DFT results

Stillinger-Weber (force field) run on Cd3ZnTe3S (R3m) finished: shear modulus (Hill average) = 22.88 GPa, Young's modulus (Hill average) = 59.50 GPa, highest zone-centre vibration of the computed cell = 382.2 cm⁻¹, energy of mixing from Cd3ZnTe4 and Cd3ZnS4 in the P-43m structure = 23.70 meV/atom, Poisson's ratio (Hill average) = 0.300, longitudinal speed of sound in a polycrystal = 3.767 km/s
PBEsol run on ScInO3 (R32), neutral Cu interstitial, 40-atom cell, from the pure elements finished: formation energy = 3.88 eV
PBE+D3(BJ) run on trigonal ordered WSe1.5Te0.5 (P-3m1) finished: theoretical widest gap near the Fermi level = 0.444 eV, theoretical gap between filled and empty levels = 0.444 eV
PBE run on pyrite-type platinum dibismuthide finished: formation energy = -0.23 eV per atom